First-principles data

Crystal & Case & Theory & Remark & Result \\
\hline
hydroxylated monoclinic ZrO$_2$(-111) with 4.5 bridging OH nm⁻² & reaction O-H* + Ru(EtCp)2 → O-Ru(EtCp)* + EtCpH (Ru(EtCp)2 = bis(ethylcyclopentadienyl)ruthenium) at a full inhibitor layer of butanal (bound by butanal + H* → C4H9O*; 3.0 per nm²), less one molecule per cell,, in-plane cell area 1.33 nm² & HSE06-D3(BJ)//r2SCAN+rVV10 & not checked against measurements; an unconfirmed saddle & transition-state energy (relative to the separated reactants) 1.41 eV; activation barrier (from the adsorbed state) 2.72 eV; shift of the transition-state energy by the inhibitor (inhibited less uninhibited surface, each at its best site) 0.63 eV \\
amorphous SiO2 with 4.1 OH per nm² & reaction O-H* + HfCl4 → O-HfCl3* + HCl at a full inhibitor layer of pivalic acid (bound by tBuCOOH + OH* → C5H9O2* + H2O; 2.8 per nm²), 1.45 nm² cell & optB88-vdW//r2SCAN+rVV10 & not checked against measurements; one patch of a glass that a learned potential made; the slab has a lower form & transition-state energy (relative to the separated reactants) -0.60 eV; activation barrier (from the adsorbed state) 0.57 eV; shift of the transition-state energy by the inhibitor (inhibited less uninhibited surface, each at its best site) 0.09 eV; reaction energy (from the separated reactants to the adsorbed products) -0.75 eV; reaction energy (from the separated reactants to the separated products) -0.81 eV \\
clean platinum (111) surface & reaction Ru(tmm)(CO)3 → Ru(tmm)(CO)2* + CO* (Ru(tmm)(CO)3 = tricarbonyl(trimethylenemethane)ruthenium) at a full inhibitor layer of butanethiol (bound by BuSH → C4H9S* + ½ H2; 5.4 per nm²), less one molecule per cell,, in-plane cell area 1.67 nm² & r2SCAN+rVV10 & not checked against measurements; a higher saddle may lie on the way; from a constrained structure, not a true saddle & transition-state energy (relative to the separated reactants) 0.03 eV; activation barrier (from the adsorbed state) 0.59 eV; shift of the transition-state energy by the inhibitor (inhibited less uninhibited surface, each at its best site) 3.72 eV \\
clean ruthenium (0001) surface & reaction HfI4 → HfI3* + I* at a full inhibitor layer of pyridine (bound by pyridine → pyridine*; 2.5 per nm²), less one molecule per cell,, in-plane cell area 1.57 nm² & optB88-vdW//r2SCAN+rVV10 & not checked against measurements; other bonds change too; the inhibitors move aside, over an unknown barrier & transition-state energy (relative to the separated reactants) -3.40 eV; activation barrier (from the adsorbed state) 0.23 eV; shift of the transition-state energy by the inhibitor (inhibited less uninhibited surface, each at its best site) 1.24 eV; reaction energy (from the separated reactants to the adsorbed products) -3.52 eV \\
amorphous Al2O3 with 7.2 OH per nm² & reaction O-H* + MoCl5 → O-MoCl4* + HCl at a full inhibitor layer of 1,3-diisopropylimidazol-2-ylidene (bound by IiPr → IiPr*; 0.9 per nm²), 1.11 nm² cell & HSE06-D3(BJ)//r2SCAN+rVV10 & not checked against measurements; one patch of a glass that a learned potential made; the slab has a lower form & transition-state energy (relative to the separated reactants) -1.60 eV; activation barrier (from the adsorbed state) 0.58 eV; shift of the transition-state energy by the inhibitor (inhibited less uninhibited surface, each at its best site) -0.16 eV; reaction energy (from the separated reactants to the adsorbed products) -2.69 eV; reaction energy (from the separated reactants to the separated products) -2.27 eV \\
clean cobalt (0001) surface & reaction [C5H14NSi]* + HfCl4 → Cl* + [C5H14NSi]HfCl3* at a full inhibitor layer of (dimethylamino)trimethylsilane (bound by SiMe3(NMe2) → SiC5H14N* + ½ H2; 2.0 per nm²), in-plane cell area 1.47 nm² & r2SCAN+rVV10 & not checked against measurements; the top may be a constrained point on the way into the layer & transition-state energy (relative to the separated reactants) -0.51 eV \\
amorphous WO$_3$ with an OH density of 4.1 nm⁻², as a model of native W oxide & reaction O-H* + MoCl5 → O-MoCl4* + HCl at a full inhibitor layer of bis(dimethylamino)dimethylsilane (bound by SiMe2(NMe2)2 + 2 H* → SiC4H13N* + C2H7N; 2.0 per nm²), less one molecule per cell,, in-plane cell area 1.46 nm² & HSE06-D3(BJ)//r2SCAN+rVV10 & not checked against measurements; a structure isn't fully relaxed; from a constrained structure, not a true saddle; one patch of a glass that a learned potential made & transition-state energy (relative to the separated reactants) -1.83 eV; activation barrier (from the adsorbed state) 0.03 eV; shift of the transition-state energy by the inhibitor (inhibited less uninhibited surface, each at its best site) -1.58 eV \\
non-crystalline TiO$_2$ & reaction Ti-O + H2 → Ti-H + H-O of one molecule with one Ti-O bond, representative scissile bond of 1.92 Å, attacked Ti center 6-fold coordinated by O, departing O 3-fold by Ti, angled 102° and 160° from that bond & PBE0-D3(BJ) on r2SCAN+rVV10 geometries & barely checked against measurements; a learned potential made the glass; probably about 0.2 eV too low, to judge by coupled cluster on molecules; the search is unsure in glasses with a metal; reducing the cations instead may be far more favourable; the attacked bond doesn't fully break & transition-state energy (relative to the free gas and the empty glass) 2.12 eV; activation barrier (from the molecule's lowest state beside the bond) 1.74 eV \\
a-HfO$_2$ slab with 6.7 surface OH per nm² & reaction O-H* + MoO2Cl2 → O-MoO2Cl* + HCl at a full inhibitor layer of acetylacetone (enol) (bound by Hacac + OH* → C5H7O2* + H2O; 3.3 per nm²), less one molecule per cell,, in-plane cell area 1.19 nm² & optB88-vdW//r2SCAN+rVV10 & not checked against measurements; from a constrained structure, not a true saddle; one patch of a glass that a learned potential made; the products lie above the transition state & transition-state energy (relative to the separated reactants) -0.91 eV; shift of the transition-state energy by the inhibitor (inhibited less uninhibited surface, each at its best site) 0.05 eV \\
non-crystalline GeO$_2$ & reaction Ge-O + HF → Ge-F + H-O of one molecule with one Ge-O bond, single site chosen for a low-energy product: bond length 1.77 Å, Ge under attack with 4 O neighbors, departing O with 2 Ge neighbors and a bond angle of 114° & PBE0-D3(BJ) on r2SCAN+rVV10 geometries & barely checked against measurements; a learned potential made the glass; probably about 0.2 eV too low, to judge by coupled cluster on molecules & transition-state energy (relative to the free gas and the empty glass) 0.31 eV; activation barrier (from the molecule's lowest state beside the bond) 0.47 eV \\
clean tungsten (110) surface & reaction Zr(NMe2)4 → C8H23N4Zr* + H* (by C-H scission; Zr(NMe2)4 = tetrakis(dimethylamido)zirconium) at a full inhibitor layer of acetic acid (bound by AcOH → C2H3O2* + ½ H2; 7.4 per nm²), less one molecule per cell,, in-plane cell area 1.48 nm² & optB88-vdW//r2SCAN+rVV10 & not checked against measurements; an unconfirmed saddle & transition-state energy (relative to the separated reactants) 1.36 eV; activation barrier (from the adsorbed state) 2.09 eV; shift of the transition-state energy by the inhibitor (inhibited less uninhibited surface, each at its best site) 4.44 eV \\
clean molybdenum (110) surface & reaction MoOCl4 → MoOCl4* (between the inhibitors) at a full inhibitor layer of butanal (bound by butanal → C4H7O* + ½ H2; 5.9 per nm²), less one molecule per cell,, in-plane cell area 1.54 nm² & rev-vdW-DF2//r2SCAN+rVV10 & not checked against measurements; the top may be a constrained point on the way into the layer & transition-state energy (relative to the separated reactants) -0.78 eV \\
amorphous Si$_3$N$_4$, surface groups: 4.3 NH$_2$/nm² + 4.3 NH/nm² & reaction N-H* + RuCp2 → N-Ru(C5H5)* + CpH (RuCp2 = bis(cyclopentadienyl)ruthenium) at a full inhibitor layer of acetylacetone (enol) (bound by Hacac + NH2* → C5H7O2* + NH3; 3.4 per nm²), in-plane cell area 1.16 nm² & HSE06-D3(BJ)//r2SCAN+rVV10 & not checked against measurements; from a constrained structure, not a true saddle; its edge-sharing tetrahedra may be unusually reactive; one patch of a glass that a learned potential made; the slab has a lower form & transition-state energy (relative to the separated reactants) 5.92 eV; activation barrier (from the adsorbed state) 6.54 eV; shift of the transition-state energy by the inhibitor (inhibited less uninhibited surface, each at its best site) 4.06 eV \\
clean copper (111) surface & reaction RuO4 → RuO3* + O* at a full inhibitor layer of aniline (bound by aniline → C6H6N* + ½ H2; 5.4 per nm²), in-plane cell area 1.48 nm² & r2SCAN+rVV10 & not checked against measurements; the top may be a constrained point on the way into the layer & transition-state energy (relative to the separated reactants) 2.96 eV; shift of the transition-state energy by the inhibitor (inhibited less uninhibited surface, each at its best site) 5.77 eV \\
Si(100)-(2×1), with one H on each dimer atom & reaction Ru(tmm)(CO)3 → Ru(tmm)(CO)2* + CO (Ru(tmm)(CO)3 = tricarbonyl(trimethylenemethane)ruthenium) at a full inhibitor layer of butylphosphonic acid (bound by BuPO3H2 + H* → PC4H10O3* + H2; 5.1 per nm²), 1.18 nm² cell & rev-vdW-DF2//r2SCAN+rVV10 & not checked against measurements; a surface atom is drawn up, over an unknown barrier; from a constrained structure, not a true saddle; its electronic state is in doubt; other bonds change too & transition-state energy (relative to the separated reactants) 4.85 eV; activation barrier (from the adsorbed state) 5.24 eV; shift of the transition-state energy by the inhibitor (inhibited less uninhibited surface, each at its best site) 3.55 eV \\
Cu$_2$O(100) with 5.6×10¹⁴ cm⁻² bridging OH (copper native oxide model) & reaction [C5H7O2]* + HfCl4 → Cl* + [C5H7O2]HfCl3* at a full inhibitor layer of acetylacetone (enol) (bound by Hacac + OH* → C5H7O2* + H2O; 2.8 per nm²), in-plane cell area 1.43 nm² & r2SCAN+rVV10 & not checked against measurements; from a constrained structure, not a true saddle & transition-state energy (relative to the separated reactants) -0.07 eV; activation barrier (from the adsorbed state) 0.26 eV \\
organosilicate glass (SiCOH) with one methyl group to three Si (modelled as Si30C10O55H30) & reaction Si-CH3 + H2 → Si-H + CH4 of one molecule with one Si-CH3 bond, lowest found in a search over such bonds & PBE0-D3(BJ) on r2SCAN+rVV10 geometries & barely checked against measurements; the glass is a bond-switching model; probably about 0.2 eV too low, to judge by coupled cluster on molecules & transition-state energy (relative to the free gas and the empty glass) 2.77 eV \\
phosphorus-doped oxide (PSG) with 1 P per 8 Si (Si$_{32}$P$_4$O$_{74}$ cell) & reaction Si-O + HCl → Si-Cl + H-O of one molecule with one Si-O bond, 3 typical bonds, averaged & rev-vdW-DF2 on r2SCAN+rVV10 geometries & barely checked against measurements; the glass is a bond-switching model; probably about 0.2 eV too low, to judge by coupled cluster on molecules; at some sites a higher saddle may lie on the way & transition-state energy (relative to the free gas and the empty glass) 1.69 eV; activation barrier (from the molecule's lowest state beside the bond) 1.83 eV \\
pristine (100) surface of TiN & reaction Mo(PhEt)2 → Mo(PhEt)* + PhEt* (Mo(PhEt)2 = bis(ethylbenzene)molybdenum) at a full inhibitor layer of butylphosphonic acid (bound by BuPO3H2 → PC4H10O3* + ½ H2; 5.6 per nm²), less one molecule per cell,, in-plane cell area 1.78 nm² & r2SCAN+rVV10 & not checked against measurements; a structure isn't fully relaxed; a surface atom is drawn up, over an unknown barrier; its electronic state is in doubt; the top may be a constrained point on the way into the layer & transition-state energy (relative to the separated reactants) 7.76 eV; shift of the transition-state energy by the inhibitor (inhibited less uninhibited surface, each at its best site) 7.78 eV \\
borophosphosilicate glass with three B and two P to 14 Si (modelled as Si28B6P4O75) & reaction B-O + HF → B-F + H-O of one molecule with one B-O bond, at one 1.36 Å bond picked as typical, with the attacked B bonded to 3 O, and the leaving O to 1 B and 1 Si at an angle of 127° to the bond & r2SCAN+rVV10 & barely checked against measurements; the glass is a bond-switching model; probably about 0.2 eV too low, to judge by coupled cluster on molecules; the attacked bond doesn't fully break & transition-state energy (relative to the free gas and the empty glass) 0.87 eV; activation barrier (from the molecule's lowest state beside the bond) 1.57 eV \\
amorphous SiOCN with 11% H (modelled as Si40O40N18C10H14) & reaction Si-C + HF → Si-F + H-C of one molecule with one Si-C bond, at one 1.84 Å bond picked for a low transition state, with the attacked Si bonded to 2 O, 1 N and 1 C, and the leaving C to 4 Si at angles of 96°, 103° and 119° to the bond & r2SCAN on r2SCAN+rVV10 geometries & barely checked against measurements; the glass is a bond-switching model; other bonds change too; probably about 0.2 eV too low, to judge by coupled cluster on molecules; the highest of 2 saddles; the H passes by way of another atom; a higher saddle may lie on the way & transition-state energy (relative to the free gas and the empty glass) 1.01 eV; activation barrier (from the molecule's lowest state beside the bond) 1.41 eV \\
amorphous SiO$_2$ with one OH group per six Si atoms (Si$_{36}$O$_{75}$H$_6$ model) & reaction Si-OH + H2 → Si-H + H2O of one molecule with one Si-OH bond, lowest of all such bonds tested & r2SCAN on r2SCAN+rVV10 geometries & barely checked against measurements; the glass is a bond-switching model; probably about 0.2 eV too low, to judge by coupled cluster on molecules & transition-state energy (relative to the free gas and the empty glass) 2.28 eV \\
bare C54-TiSi2(001) & reaction Ru(tmm)(CO)3 → Ru(CO)3* + tmm* (Ru(tmm)(CO)3 = tricarbonyl(trimethylenemethane)ruthenium) at a full inhibitor layer of pyridine (bound by pyridine → C5H4N* + H*; 3.8 per nm²), less one molecule per cell,, 1.57 nm² cell & r2SCAN+rVV10 & not checked against measurements; from a constrained structure, not a true saddle; the inhibitors move aside, over an unknown barrier; the slab has a lower form; the true top may be higher & transition-state energy (relative to the separated reactants) 1.31 eV; activation barrier (from the adsorbed state) 1.97 eV; shift of the transition-state energy by the inhibitor (inhibited less uninhibited surface, each at its best site) 4.03 eV \\
model Ru native oxide: disordered RuO$_2$ overlayer on Ru(0001), 3.8 OH per nm² & reaction [C2H3O2]* + Ru(tmm)(CO)3 → [C2H3O2]Ru(tmm)(CO)2* + CO (Ru(tmm)(CO)3 = tricarbonyl(trimethylenemethane)ruthenium) at a full inhibitor layer of acetic acid (bound by AcOH + OH* → C2H3O2* + H2O; 3.8 per nm²), less one molecule per cell,, in-plane cell area 1.57 nm² & optB88-vdW//r2SCAN+rVV10 & not checked against measurements; an unconfirmed saddle; its electronic state is in doubt; one patch of a glass that a learned potential made; the reference layer relaxed to a lower form & transition-state energy (relative to the separated reactants) 1.24 eV; activation barrier (from the adsorbed state) 2.18 eV \\
amorphous Si4O5N2 & reaction Si-N + NH3 → Si-NH2 + H-N of one molecule with one Si-N bond, at one 1.71 Å bond picked as typical, with the attacked Si bonded to 4 N, and the leaving N to 3 Si at angles of 113° and 129° to the bond & PBE0-D3(BJ) on r2SCAN+rVV10 geometries & barely checked against measurements; a learned potential made the glass; other bonds change too; probably about 0.2 eV too low, to judge by coupled cluster on molecules; the attacked bond doesn't fully break & transition-state energy (relative to the free gas and the empty glass) 2.04 eV \\
amorphous Ta2O5 & reaction Ta-O + NH3 → Ta-NH2 + H-O of one molecule with one Ta-O bond, lowest found in a search over such bonds & r2SCAN+rVV10 & barely checked against measurements; a learned potential made the glass; probably about 0.2 eV too low, to judge by coupled cluster on molecules; the search is unsure in glasses with a metal; the attacked bond doesn't fully break; includes a lasting rearrangement of the glass; a higher saddle may lie on the way & transition-state energy (relative to the free gas and the empty glass) -0.05 eV \\
non-crystalline Hf$_2$Si$_2$O$_5$N$_2$ & reaction Hf-O + H2O → Hf-OH + H-O of one molecule with one Hf-O bond, attack on the Hf of an HfO6 unit at one 2.21 Å bond chosen for a low saddle point, leaving O shared by 3 Hf at 99° and 137° to that bond & r2SCAN+rVV10 & barely checked against measurements; a learned potential made the glass; other bonds change too; probably about 0.2 eV too low, to judge by coupled cluster on molecules; the search is unsure in glasses with a metal; the attacked bond doesn't fully break & transition-state energy (relative to the free gas and the empty glass) -1.05 eV; activation barrier (from the molecule's lowest state beside the bond) 0.79 eV \\
amorphous SiCN:H with a hydrogen content of 39 at.% (simulation cell Si$_{36}$N$_{22}$C$_{28}$H$_{54}$) & reaction Si-CH3 + HBr → Si-Br + CH4 of one molecule with one Si-CH3 bond, one site picked for a low-lying TS, d(Si–C) = 1.88 Å, attacked Si bound to 1 N + 3 C, leaving C to 3 H + 1 Si, ∠Si–C–X = 106°, 112°, 116° & r2SCAN+rVV10 & barely checked against measurements; the glass is a bond-switching model; probably about 0.2 eV too low, to judge by coupled cluster on molecules & transition-state energy (relative to the free gas and the empty glass) 0.62 eV; activation barrier (from the molecule's lowest state beside the bond) 0.54 eV \\
native oxide of Co metal (wurtzite CoO(0001) model, 5.7 bridging OH groups per nm²) & reaction BuSH → SBu* + H* (by S-H scission; BuSH = butanethiol), in-plane cell area 1.40 nm² & r2SCAN+rVV10 & this method missed its lab check on barriers; a lower path may exist; an unconfirmed saddle & transition-state energy (relative to the separated reactants) -0.91 eV \\